DFT results

When a Ta-for-Zr substitution (next to 4 Hf, 4 Zn and 4 Zr) in HfZn3Zr4 (P4/mmm) (substituted fraction x = 1/16) is calculated with r2SCAN+SOC (remark: doubtful: the cell may not be fully relaxed), the density of states within about 0.4 eV of the Fermi level is 0.770 states/eV per atom. When mitrofanovite Pt3Te4 (R-3m) is calculated with HISS, the density of states within about 0.4 eV of the Fermi level is 0.257 states/eV per atom. We ran r2SCAN+SOC on neutral W on the Pt site (site 4 of 5) in Pt14RhW (P4/mmm) (simulation box of 32 atoms) and found that its density of states within about 0.4 eV of the Fermi level is 0.964 states/eV per atom. When a neutral Ti monovacancy in Al3NbTi2 (Cmmm) (simulation box of 36 atoms) is calculated with DFT (PBEsol), the density of states within about 0.4 eV of the Fermi level is 0.738 states/eV per atom. When NiPdAu4Sn8 (C2/m) is calculated with SG4, the density of states within about 0.4 eV of the Fermi level is 0.426 states/eV per atom. We ran r2SCAN+rVV10 on CoTi3 (Cmcm) and found that its density of states within about 0.4 eV of the Fermi level is 1.183 states/eV per atom. When a Li-for-Zn substitution (site 2 of 5) in CaYZn10 (Pmmm) (substituted fraction x = 1/20) is calculated with DFT-LDA, the density of states within about 0.4 eV of the Fermi level is 0.332 states/eV per atom. When Hf2Se6Ta (R-3) is calculated with rev-vdW-DF2, the density of states within about 0.4 eV of the Fermi level is 0.384 states/eV per atom. We ran HSE06 hybrid DFT on a neutral Pd interstitial in Ca2Pd9Zr (P4/mmm) (simulation box of 24 atoms) and found that its density of states within about 0.4 eV of the Fermi level is 0.366 states/eV per atom. When HgP2 (P63/mmc) is calculated with DFT (PBEsol), the density of states within about 0.4 eV of the Fermi level is 0.091 states/eV per atom. We ran DFT (PBEsol) on a Pt-for-Mo substitution in A15 Mo3Sn (Pm-3n) (substituted fraction x = 1/24) and found that its density of states within about 0.4 eV of the Fermi level is 0.635 states/eV per atom. When Ga substituting for B in YMn2B2 (I4/mmm) (1 in 10) is calculated with DFT (PBEsol), the density of states within about 0.4 eV of the Fermi level is 0.783 states/eV per atom, the spin polarisation near the Fermi level is 22.67 %, the net spin moment of the cell is 11.05 μB and the largest spin moment on one atom is 1.236 μB. We ran r2SCAN meta-GGA on an Au-for-Ag substitution in AgCo (P-3m1) (substituted fraction x = 1/18) (remark: doubtful: the cells may differ in a second way, such as a distortion that only some of them made, so their differences needn't come from the stated change) and found that its density of states within about 0.4 eV of the Fermi level is 0.614 states/eV per atom, its spin polarisation near the Fermi level is -57.41 %, its net spin moment of the cell is 33.83 μB and its largest spin moment on one atom is 2.063 μB. When a neutral O interstitial in Pt5S5Se4Te (P3m1) (45-atom cell) is calculated with r2SCAN+D3(BJ), the density of states within about 0.4 eV of the Fermi level is 0.213 states/eV per atom. We ran r2SCAN+rVV10 on CaPd5Si2Y (P4/mmm) and found that its density of states within about 0.4 eV of the Fermi level is 0.441 states/eV per atom. When a neutral B vacancy in Be4B (P4/nmm) (40-atom cell) is calculated with MS-B86bl, the density of states within about 0.4 eV of the Fermi level is 0.128 states/eV per atom. We ran r2SCAN meta-GGA on a neutral In monovacancy in In2Mg3Ni2 (R-3m) (simulation box of 28 atoms) and found that its density of states within about 0.4 eV of the Fermi level is 0.394 states/eV per atom. We ran DFT-LDA on neutral Pd on the Fe site (site 4 of 4) in Fe15Pd (Pm-3m) (simulation box of 32 atoms) and found that its density of states within about 0.4 eV of the Fermi level is 1.116 states/eV per atom, its spin polarisation near the Fermi level is 10.75 %, its net spin moment of the cell is 60.4 μB and its largest spin moment on one atom is 2.188 μB. We ran HSE06 hybrid DFT on a Ge-for-Mo substitution (6-fold site) in B2Mo3 (P4/mbm) (16.7% Ge doping) and found that its density of states within about 0.4 eV of the Fermi level is 0.363 states/eV per atom. We ran r2SCAN meta-GGA on Pb substituting for Nb (5-fold site) in BaNb4O6 (P4/mmm) (1 in 16) and found that its density of states within about 0.4 eV of the Fermi level is 0.218 states/eV per atom. We ran r2SCAN meta-GGA on TaNb10 (C2/m) and found that its density of states within about 0.4 eV of the Fermi level is 1.358 states/eV per atom. We ran DFT (PBEsol) on a neutral In monovacancy in InScTe2 (R3m) (simulation box of 28 atoms) and found that its density of states within about 0.4 eV of the Fermi level is 0.166 states/eV per atom. We ran HSE06 hybrid DFT on a neutral Cu vacancy (next to 1 Au, 1 Cu, 1 Pd and 5 Sn) in PdAu3Cu3Sn5 (Cm) (36-atom cell) and found that its density of states within about 0.4 eV of the Fermi level is 0.328 states/eV per atom. We ran DFT (PBEsol) on neutral Ti on the Cu site (site 2 of 2) in Cu3Ti5 (P4/mmm) (simulation box of 32 atoms) and found that its density of states within about 0.4 eV of the Fermi level is 0.948 states/eV per atom. When a Co-for-Ir substitution in AlCuIrTi (F-43m) (substituted fraction x = 1/8) is calculated with DFT (PBEsol), the density of states within about 0.4 eV of the Fermi level is 0.656 states/eV per atom. When a Bi-for-Ta substitution (6-fold site) in ε-NTa (P-62m) (substituted fraction x = 1/18) is calculated with r2SCAN meta-GGA, the density of states within about 0.4 eV of the Fermi level is 0.138 states/eV per atom. We ran r2SCAN+D3(BJ) on NbMoS2Se2 (P3m1) and found that its density of states within about 0.4 eV of the Fermi level is 0.385 states/eV per atom.